First-principles data

1. disordered RuO2 layer on Ru(0001), with 3.8 OH per nm² (a model of ruthenium's native oxide), reaction [C4H9S]* + Ru(EtCp)2 → EtCp* + [C4H9S]Ru(EtCp) (Ru(EtCp)2 = bis(ethylcyclopentadienyl)ruthenium) at a full inhibitor layer of butanethiol (bound by BuSH + OH* → C4H9S* + H2O; 3.8 per nm²), less one molecule per cell,, 1.57 nm² cell, gas at 10 Pa: transition-state theory on rev-vdW-DF2//r²SCAN+rVV10 (remark: not checked against measurements; from a constrained structure, not a true saddle; its electronic state is in doubt; one patch of a glass that a learned potential made; the reference layer relaxed to a lower form; with estimated vibrations) Arrhenius E$_{a}$ of the reaction from the adsorbed state at 250 °C 2.86 eV, lg(k/s⁻¹) for the reaction starting from the adsorbed state, 250 °C -14.0, log10 of the reaction probability at 250 °C -29.8
2. bare Co(0001), reaction [C4H7O]* + MoCl5 → Cl* + [C4H7O]MoCl4* at a full inhibitor layer of butanal (bound by butanal → C4H7O* + ½ H2; 6.1 per nm²), less one molecule per cell,, 1.47 nm² cell, gas at 10 Pa: transition-state theory on optB88-vdW//r²SCAN+rVV10 (remark: not checked against measurements; from a constrained structure, not a true saddle; the adsorbed precursor is ionized, so this holds only at about one per cell; the product can fall back, so it assumes a further step that takes 1 s; the reference layer relaxed to a lower form; the top may be a constrained point on the way into the layer; with estimated vibrations) log10 of the site-normalised net rate (s⁻¹) at 250 °C, parallel reactions not considered -3.0, log10 of the site-normalised net rate (s⁻¹) at 400 °C, parallel reactions not considered -5.4, log10 of the site-normalised net rate (s⁻¹) at 550 °C, parallel reactions not considered -7.0
3. Si(100)-(2×1), with one H on each dimer atom, carrying the product of MoOCl4 → MoOCl3* + Cl* (opening one of the surface's Si-Si bonds), H2 adsorbed, 1.18 nm² supercell: r²SCAN+rVV10 (remark: the precursor's own reaction is doubtful) minimum interatomic distance between H of the adsorbed molecule and Cl of the substrate surface 3.10 Å
4. W(110) with a (2×1) overlayer of 0.5 ML O in threefold hollow sites, reaction Hf(NMe2)4 → Hf(NMe2)3* + NMe2* (Hf(NMe2)4 = tetrakis(dimethylamido)hafnium) at a full inhibitor layer of aniline (bound by aniline → C6H6N* + ½ H2; 3.5 per nm²), surface cell area 1.70 nm², p = 10 Pa: transition-state theory on rev-vdW-DF2//r²SCAN+rVV10 (remark: not checked against measurements; from a constrained structure, not a true saddle; the inhibitors move aside, over an unknown barrier; the product can fall back, so it assumes a further step that takes 1 s; with estimated vibrations) log10 of the site-normalised net rate (s⁻¹) at 150 °C, parallel reactions not considered -32.6, log10 of the site-normalised net rate (s⁻¹) at 250 °C, parallel reactions not considered -29.2, log10 of the site-normalised net rate (s⁻¹) at 350 °C, parallel reactions not considered -27.8
5. clean (100) surface of TiN, reaction [C4H7O]* + Mo(CO)6 → [C4H7O]Mo(CO)5* + CO at a full inhibitor layer of butanal (bound by butanal → C4H7O* + ½ H2; 5.6 per nm²), 1.78 nm² supercell: optB88-vdW//r²SCAN+rVV10 (remark: not checked against measurements; an unconfirmed saddle) energy of the transition state with respect to the separated reactants 1.98 eV, barrier height measured from the adsorbed state 2.72 eV
6. amorphous Si$_{3}$N$_{4}$, surface groups: 4.3 NH$_{2}$/nm² + 4.3 NH/nm², reaction [C9H21NO3Si]H* + Hf(NMe2)4 → [C9H21NO3Si]Hf(NMe2)3* + HNMe2 (Hf(NMe2)4 = tetrakis(dimethylamido)hafnium) at a full inhibitor layer of (3-aminopropyl)triethoxysilane (bound by APTES → SiC9H22NO3* + H*; 1.7 per nm²), 1.16 nm² supercell: ωB97M-V//r²SCAN+rVV10 (remark: not checked against measurements; an unconfirmed saddle; its edge-sharing tetrahedra may be unusually reactive; one patch of a glass that a learned potential made; the reference layer relaxed to a lower form; the slab has a lower form) energy of the transition state with respect to the separated reactants -0.41 eV, barrier height measured from the adsorbed state 0.67 eV
7. Cu(111) (clean surface), reaction Si(OH)(OtBu)3 → C12H27O4Si* + H* (by O-H scission; Si(OH)(OtBu)3 = tris(tert-butoxy)(hydroxy)silane) at a full inhibitor layer of butanethiol (bound by BuSH → C4H9S* + ½ H2; 6.1 per nm²), surface cell area 1.48 nm², p = 10 Pa: transition-state theory on optB88-vdW//r²SCAN+rVV10 (remark: not checked against measurements; a structure isn't fully relaxed; a surface atom is drawn up, over an unknown barrier; an inhibitor lifts off the surface, over an unknown barrier; from a constrained structure, not a true saddle; includes a rearrangement of the surface; the final products' energy is unknown; with estimated vibrations) log10 of the site-normalised net rate (s⁻¹) at 150 °C, parallel reactions not considered -38.0, log10 of the site-normalised net rate (s⁻¹) at 250 °C, parallel reactions not considered -31.1, log10 of the site-normalised net rate (s⁻¹) at 350 °C, parallel reactions not considered -26.4
8. Ge(100)-(2×1), with one H on each dimer atom, MoOCl4 adsorbed, 1.28 nm² cell: transition-state theory on rev-vdW-DF2//r²SCAN+rVV10 (remark: not checked against measurements; an electron probably moves on adsorption) Arrhenius activation energy for molecular desorption (250 °C) 0.81 eV, log10[k$_{des}$,mol (s⁻¹)] at 150 °C 6.6, log10[k$_{des}$,mol (s⁻¹)] at 250 °C 8.4, log10[k$_{des}$,mol (s⁻¹)] at 350 °C 9.7, log10[k$_{des}$,mol (s⁻¹)] at 450 °C 10.5
9. Ru(0001) (clean surface), reaction Hf(NMe2)4 → C8H23HfN4* + H* (by C-H scission; Hf(NMe2)4 = tetrakis(dimethylamido)hafnium) at a full inhibitor layer of pentanenitrile (bound by BuCN → C5H8N* + ½ H2; 2.5 per nm²), less one molecule per cell,, 1.57 nm² supercell: r²SCAN+rVV10 (remark: not checked against measurements; a higher saddle may lie on the way; an unconfirmed saddle) energy of the transition state with respect to the separated reactants -2.03 eV, barrier height measured from the adsorbed state 0.03 eV, shift of the transition-state energy by the inhibitor, inhibited less uninhibited surface, each at its best site 1.55 eV
10. Ir(111) (clean surface), reaction HfCl4 → HfCl3* + Cl* at a full inhibitor layer of butanethiol (bound by BuSH → C4H9S* + ½ H2; 5.7 per nm²), less one molecule per cell,, surface cell area 1.59 nm², p = 10 Pa: transition-state theory on rev-vdW-DF2//r²SCAN+rVV10 (remark: not checked against measurements; with estimated vibrations) Arrhenius E$_{a}$ of the reaction from the adsorbed state at 250 °C 1.29 eV, lg(k/s⁻¹) for the reaction starting from the adsorbed state, 250 °C 0.7, log10 k$_{r}$ (reverse reaction, k$_{r}$ in s⁻¹) at 250 °C 4.2, log10(forward TOF / s⁻¹) at 250 °C, without the back reaction -6.9
11. amorphous HfO2 with 6.7 OH per nm², reaction C4H11O3Si* + H2O → Si(nBu)(OH)3 + OH* at a full inhibitor layer of butyltrihydroxysilane (bound by Si(nBu)(OH)3 + OH* → SiC4H11O3* + H2O; 4.2 per nm²), 1.19 nm² cell, gas at 10 Pa: transition-state theory on ωB97M-V//r²SCAN+rVV10 (remark: r2SCAN+rVV10 missed its lab check on layers' densities and losses; one patch of a glass that a learned potential made; the reference surface relaxed to a lower form) −k$_{B}$ d ln k$_{des}$/d(1/T) of the gaseous product at 250 °C 1.41 eV, lg(k$_{des}$/s⁻¹) for gaseous product desorption, T = 250 °C 7.5
12. Mo(110), with half a layer of O in threefold hollows (2×1), reaction MoO2Cl2 → MoO2Cl* + Cl* at a full inhibitor layer of (dimethylamino)trimethylsilane (bound by SiMe3(NMe2) → SiC3H9* + C2H6N*; 1.1 per nm²), less one molecule per cell,, 1.82 nm² cell: r²SCAN+rVV10 (remark: not checked against measurements) ΔE$_{rxn}$ (separated reactants → adsorbed products) -2.56 eV